## Pt7In (Fm-3m, No. 225)
r2SCAN results
calculated band-gap energy (incl. SOC): 0.00 eV

## δ-rubidium lead triiodide
r2SCAN + SOC results
VB spin splitting: 0.00 meV
valence-band linear Rashba/Dresselhaus spin-splitting coefficient: 0.00 eV Å
conduction-band spin splitting: 0.00 meV
spin-splitting coefficient αCB: 0.00 eV Å

## Hf4TiZn5 (P4/mmm, No. 123)
r2SCAN results
N(EF) with SOC: 0.24 per eV per atom
atomisation energy per atom including spin-orbit effects: 3.84 eV atom⁻¹

## Pb3GeBr6Cl2 (C2/m)
r2SCAN shifted to the HSE06 gap + SOC results
calculated blueshift of the absorption onset from the bandgap: 0.19 eV
photon energy at which the direct absorption coefficient reaches 10 μm⁻¹: 3.07 eV
absorption coefficient at 589 nm from direct transitions: 0.00 per μm
η_max of an ideal 0.5 μm thick solar cell (direct transitions only): 10.2 %

## Y2PtAl6Si4 (R-3m, No. 166)
r2SCAN results
unscreened Drude ħω_p: 3.98 eV
minimum Drude plasma frequency over polarization directions: 2.00 eV
lowest plasmon energy: 16.10 eV
opaque-surface solar absorptance α_sol: 48 %
T_lum (film thickness 10 nm): 23 %
width of the photon-energy range with hyperbolic dispersion: 0.15 eV

## Ba2Au3Zn4Bi (P-4m2, No. 115)
r2SCAN results
bulk modulus K: 61 GPa

## CoPd5Cu6 (Immm, No. 71)
r2SCAN results
Co 3d PDOS per atom integrated over occupied states: 7.7
band center ε_3d − EF of occupied Co states: -2.21 eV
Pd 4d PDOS per atom integrated over occupied states: 9.5
band center ε_4d − EF of occupied Pd states: -2.67 eV
Cu 3d PDOS per atom integrated over occupied states: 9.8
band center ε_3d − EF of occupied Cu states: -2.25 eV

## Cs2LiGdCl6 (Fm-3m, No. 225)
r2SCAN+rVV10 results
Gd atomic magnetic moment μ(Gd): 6.94 μB

## Ce3GeO8 (I-42m, No. 121)
r2SCAN shifted to the HSE06 gap results
photon energy at which the direct absorption coefficient reaches 1 μm⁻¹: 3.42 eV
calculated blueshift of the absorption onset from the bandgap: 0.02 eV
photon energy at which the direct absorption coefficient reaches 10 μm⁻¹: 3.53 eV
absorption coefficient at 589 nm from direct transitions: 0.00 per μm
η_max of an ideal 0.5 μm thick solar cell (direct transitions only): 1.6 %

## BiCrSe3 (P2_1/m, No. 11)
r2SCAN+rVV10 results
V/N: 25.0 Å³/atom

## Y2PtSn4 (Amm2)
r2SCAN results
interband part of Im ε(ω) at a photon energy of 0.5 eV: 46
interband part of Im ε(ω) at a photon energy of 0.75 eV: 28
interband part of Im ε(ω) at a photon energy of 1 eV: 24
interband part of Im ε(ω) at a photon energy of 1.25 eV: 23
interband part of Im ε(ω) at a photon energy of 1.5 eV: 24
interband part of Im ε(ω) at a photon energy of 2 eV: 25

## NiV2Se6 (C2/m, No. 12)
r2SCAN+rVV10 results
mean Ni Bader volume: 12.8 Å³
mean V Bader volume: 9.3 Å³
mean Se Bader volume: 24.5 Å³

## YBiO4 (P2_1/c, No. 14)
HSE06 results
calculated Eg (direct): 2.33 eV
calculated band-gap energy (incl. SOC): 2.30 eV
calculated spin-orbit-corrected direct band-gap energy: 2.36 eV

## Mg4Pt3Zn (I4/mmm, No. 139)
r2SCAN results
principal component of the electric field gradient at the magnesium site: 0.46 ×10²¹ V/m²
asymmetry parameter of the electric field gradient at Mg: 0.07
modulus of the magnesium nuclear quadrupole coupling e²Qq/h: 2.23 MHz
highest pure quadrupole resonance frequency of magnesium: 0.668 MHz
principal component of the electric field gradient at the zinc site: 3.80 ×10²¹ V/m²
asymmetry parameter of the electric field gradient at Zn: 0.00

## Mg6AgAu3 (P2_1/m, No. 11)
r2SCAN results
V/N: 18.3 Å³/atom

## Pb5Te4Se (I4/mmm, No. 139)
r2SCAN+rVV10 shifted to the HSE06 gap results
real part of the refractive index at 589 nm with the electric field perpendicular to c: 7.51
index of refraction for c-polarized light (589 nm): 7.50

## Zr5Mn (C2/m, No. 12)
r2SCAN results
Mn atomic magnetic moment μ(Mn): 3.51 μB

## KGdMgSe3 (Cmcm, No. 63)
r2SCAN+rVV10 results
valence-band separation Ev1 − Ev2 within the VBM spin channel: 0.00 eV

## SrRh6Ga12 (R-3m, No. 166)
r2SCAN results
width of the photon-energy range with hyperbolic dispersion: 0.00 eV
absorptive part ε2 of the interband dielectric function averaged from 800 to 2500 nm: 36

## Rh4SnAs3 (Pm, No. 6)
r2SCAN results
single-crystal elastic constant C44: 77.8 GPa
single-crystal elastic constant C55: 76.6 GPa
single-crystal elastic constant C66: 79.5 GPa
single-crystal elastic constant C15: 7.5 GPa
single-crystal elastic constant C25: 2.2 GPa
single-crystal elastic constant C35: -5.3 GPa

## Mg6MnCrO8 (P4/mmm, No. 123)
r2SCAN+U results
single-crystal elastic constant C11: 261 GPa
single-crystal elastic constant C12: 113 GPa
single-crystal elastic constant C13: 111 GPa
single-crystal elastic constant C33: 309 GPa
single-crystal elastic constant C44: 129 GPa
single-crystal elastic constant C66: 121 GPa

## NbPdPt6 (Fmmm, No. 69)
r2SCAN results
450 nm reflectance: 65 %
550 nm reflectance: 65 %
633 nm reflectance: 68 %
650 nm reflectance: 69 %

## CaNiPaS4 (P21/m)
r2SCAN results
450 nm reflectance: 26 %
550 nm reflectance: 32 %
633 nm reflectance: 38 %
650 nm reflectance: 37 %

## C4H14Br4N2Pb (P-1, No. 2)
r2SCAN+rVV10 results
single-crystal elastic constant C11: 31.8 GPa
single-crystal elastic constant C12: 20.1 GPa
single-crystal elastic constant C13: 12.1 GPa
single-crystal elastic constant C22: 35.0 GPa
single-crystal elastic constant C23: 12.2 GPa
single-crystal elastic constant C33: 25.0 GPa

## Pd5CuP (P4/mmm, No. 123)
r2SCAN results
ħω_p: 5.12 eV
r.m.s. Fermi speed: 5.90 ×10⁵ m/s
ρλ: 11.7 ×10⁻¹⁶ Ω m²
min. plasma freq.: 5.11 eV
plasma frequency along the direction where it is highest: 5.13 eV
ρλ along the most favorable axis: 10.9 ×10⁻¹⁶ Ω m²

## Ca2Ag5Ga2 (P4/mmm, No. 123)
r2SCAN results
average Bader charge of Ca: 1.42 e
average Bader charge of Ag: -0.51 e
average Bader charge of Ga: -0.14 e

## Ba3In2O5Se (P4/mmm, No. 123)
HSE06 results
calculated Eg (direct): 1.47 eV
calculated band-gap energy (incl. SOC): 1.32 eV
calculated spin-orbit-corrected direct band-gap energy: 1.32 eV

## Al5C3N (P63mc)
r2SCAN results
principal component of the electric field gradient at the nitrogen site: -1.05 ×10²¹ V/m²
asymmetry parameter of the electric field gradient at N: 0.00
modulus of the nitrogen nuclear quadrupole coupling e²Qq/h: 0.518 MHz
highest pure quadrupole resonance frequency of nitrogen: 0.389 MHz

## HfTa2Si (Cmcm)
r2SCAN results
interband part of Im ε(ω) at a photon energy of 0.5 eV: 47
interband part of Im ε(ω) at a photon energy of 0.75 eV: 39
interband part of Im ε(ω) at a photon energy of 1 eV: 36
interband part of Im ε(ω) at a photon energy of 1.25 eV: 33
interband part of Im ε(ω) at a photon energy of 1.5 eV: 27
interband part of Im ε(ω) at a photon energy of 2 eV: 23

## Sc2CoInC (P4/mmm, No. 123)
r2SCAN results
real dielectric function ε1(633 nm): 3.3
imaginary part of the dielectric constant at a wavelength of 633 nm: 17

## Ge2S5 (P-1, No. 2)
r2SCAN+rVV10 results
me* at 19° from [101]: 0.46 m_0
me* at 3° from [10−1]: 1.1 m_0
electron effective mass at 10° from the b axis: 1.8 m_0

## CrPSe4 (P-1, No. 2)
r2SCAN+rVV10 results
TCW: 150 K